First-principles data

ScTi$_2$Ru$_3$ in #123, gold replacing ruthenium (next to 6 Ru and 8 Ti), 1 of 12 replaced by GGA-PBEsol (remark: doubtful) → substitution energy 0.56 eV
YAu$_2$Ga$_2$ in #67, zinc replacing gallium (4-fold site), 1 of 12 replaced by r²SCAN → substitution energy 0.13 eV
SrLaNiO4 in I4mm, Sn substituting for Ni, 1 in 5 by GGA-PBEsol (remark: doubtful) → substitution energy -1.01 eV
wurtzstannite Cu$_2$CdGeS$_4$, bismuth replacing germanium, 1 of 4 replaced by PET-OMat-S+D3(BJ) (machine-learned potential) → substitution energy 1.43 eV
GaAl$_5$ in #164, indium replacing gallium, 1 of 4 replaced by MS2 (remark: doubtful: it includes the strain energy of another functional's geometry) → substitution energy 0.53 eV
Ca2Cu3ZnGa4 in P-4m2, Al substituting for Ga (site 3 of 3), 1 in 16 by HSE (remark: doubtful: the cells may differ in a second way, such as a distortion that only some of them made, so their differences needn't come from the stated change) → substitution energy 0.21 eV
Ru$_2$O$_5$ in #15, phosphorus replacing oxygen (site 2 of 3), 1 of 20 replaced by SevenNet-0 (machine-learned potential) → substitution energy -0.98 eV
Bi2In2Sb2Te9, Mg substituting for Bi in a sheet, 1 in 4 by HSE (remark: doubtful: it includes the strain energy of another functional's geometry) → substitution energy -0.78 eV
FeIn$_2$Se$_4$ in #82, bismuth replacing iron, 1 of 5 replaced by GGA-PBEsol → substitution energy 0.16 eV
AlB2-type MgB$_2$, tantalum replacing magnesium, 1 of 18 replaced by PET-OMAD-S (machine-learned potential) → substitution energy -1.99 eV
HfZrGa$_6$ in #123, aluminum replacing gallium (next to 8 Ga and 4 Hf), 1 of 24 replaced by HSE → substitution energy -0.03 eV
HfTi$_2$In in #123, lead replacing indium, 1 of 8 replaced by HSE → substitution energy 0.32 eV
In7NP6 in Cm, Ge substituting for In (site 3 of 7), 1 in 21 by r2SCAN+SOC (remark: doubtful: it includes the strain energy of another functional's geometry) → substitution energy 1.10 eV
Fe$_3$IrSi$_4$ in #146, germanium replacing silicon (next to 6 Fe, 1 Ir and 6 Si), 1 of 16 replaced by r²SCAN (remark: doubtful: the cells may differ in a second way, such as a distortion that only some of them made, so their differences needn't come from the stated change) → substitution energy 0.84 eV
ZnIn$_2$Se$_4$ in #141, silver replacing zinc, 1 of 4 replaced by optB88-vdW (remark: doubtful: it includes the strain energy of another functional's geometry) → substitution energy 1.43 eV
PbZrO$_3$ in #55, titanium replacing zirconium, 1 of 8 replaced by N12 (remark: doubtful: it includes the strain energy of another functional's geometry) → substitution energy 1.28 eV
Ga$_3$AlP$_3$As in #25, selenium replacing phosphorus (site 3 of 6), 1 of 12 replaced by MACE-MPA-0 (machine-learned potential) → substitution energy -0.01 eV
LaIrPdSb$_2$ in #67, phosphorus replacing antimony (4-fold site), 1 of 12 replaced by PET-MAD-S 1.6 (machine-learned potential) → substitution energy -0.61 eV
Pd$_{13}$Te$_3$ in #227, bromine replacing tellurium (site 2 of 2), 1 of 6 replaced by PET-OMAD-S (machine-learned potential) → substitution energy 1.69 eV
In$_4$AlN$_5$ in #119, carbon replacing nitrogen (site 3 of 3), 1 of 25 replaced by r²SCAN → substitution energy 3.59 eV
Ba$_3$Au$_2$Zn$_2$As$_4$ in #164, cobalt replacing gold, 1 of 6 replaced by r²SCAN → substitution energy 1.17 eV
VNi$_2$Al in #123, palladium replacing nickel, 1 of 16 replaced by r²SCAN → substitution energy -0.03 eV
SrSiO$_3$ in #2, barium replacing strontium (site 3 of 3), 1 of 6 replaced by r2SCAN+rVV10 → substitution energy -0.06 eV
Li2CaHfF8 in I-4, Pb substituting for Li (site 2 of 2), 1 in 4 by GGA-PBEsol → substitution energy 5.61 eV
fergusonite YTaO$_4$ in #15, palladium replacing tantalum, 1 of 4 replaced by MS2 (remark: doubtful: it includes the strain energy of another functional's geometry) → substitution energy 10.47 eV
Sr2AuAl7 in P4mm, Ni substituting for Al (site 1 of 5), 1 in 28 by HSE (remark: doubtful: it includes the strain energy of another functional's geometry) → substitution energy 0.03 eV
SnPt$_2$SSe$_5$ in #156, phosphorus replacing sulfur, 1 of 4 replaced by r2SCAN+D3(BJ) → substitution energy 0.75 eV
ZrMoN$_2$ in #187, sulfur replacing nitrogen (next to 3 Mo and 2 Zr), 1 of 16 replaced by HSE → substitution energy 0.71 eV
gray tin (Sn), cobalt at a substitutional site, 1 of 32 replaced by HSE (remark: doubtful: it includes the strain energy of another functional's geometry) → substitution energy 1.62 eV
Ni$_6$ZnAl$_8$ in #148, cadmium replacing aluminum (11-fold site), 1 of 16 replaced by optB86b-vdW (remark: doubtful: it includes the strain energy of another functional's geometry) → substitution energy 1.43 eV
GeAs$_2$Te$_4$ in #166, copper replacing germanium, 1 of 4 replaced by vdW-DF3-opt1 → substitution energy 0.47 eV
zinc blende CdS in #216, calcium replacing cadmium, 1 of 16 replaced by SevenNet-0 (machine-learned potential) → substitution energy -2.48 eV